Computed values

## Zn4ZrP2Bi2 (P4/mmm)
MACE-MPA-0 (machine-learned potential) results
min. optical phonon freq. at Γ (imag. as negative): 22.70 cm⁻¹

## PbLiGe (P6_3/mmc)
DFT-r2SCAN results
min. optical phonon freq. at Γ (imag. as negative): 25.68 cm⁻¹